Within r2SCAN+rVV10, As1 In14 La1 (space group P4/mmm, no. 123) is found to have an average volume per atom of 25.9 A^3/atom.
The (041) surface plane of B1 Re2 Rh1 (space group Cmcm, no. 63) was studied in r²SCAN, where its E_vac − E_F equals 4.98 eV.
C1 Hf3 O4 (space group Cmcm, no. 63) was studied in DD-r2SCANH with spin-orbit coupling, where its DD-r2SCANH minimum direct gap minus fundamental gap equals 0.30 eV.
Within r²SCAN, Mg3WN4 (space group Pmn21) is found to have an ε_∞ of 4.57, a lowest zone-center optical phonon frequency of 124 cm⁻¹, a maximum zone-center phonon frequency with LO-TO splitting of 917 cm⁻¹ and an average polar-mode frequency ⟨ω⟩ of 416 cm⁻¹.